First-principles data

Task: estimate the DFT (r2SCAN) result for Hf2Co3Ir (space group R-3m).
Answer: intensity reflection coefficient at 450 nm 57 %, intensity reflection coefficient at 550 nm 59 %, intensity reflection coefficient at 633 nm 60 % and intensity reflection coefficient at 650 nm 60 %

Q: What does DFT (r2SCAN) give for Ac2CdZrO6 (space group P21/c)?
A: The electron effective mass along [010] is 0.40 m_e, the electron effective mass in a direction tilted 15 degrees from the a axis is 0.41 m_e and the effective mass of electrons at an angle of 15° to the normal of the ab plane is 0.42 m_e.

Task: estimate the r2SCAN shifted to the HSE06 gap result for K2Li(NH2)3 (space group P4_2/m).
Answer: static refractive index n(0) 1.58, ε_inf 2.50, index of refraction at 589 nm 1.61, birefringence Δn at long wavelengths 0.016, optical birefringence at 589 nm 0.020 and Abbe no. 31

Q: What does DFT (r2SCAN) give for Hf3Pt4 (space group R-3)?
A: The real part of the dielectric constant at a wavelength of 633 nm is 1.7 and the imaginary part of the dielectric constant at a wavelength of 633 nm is 20.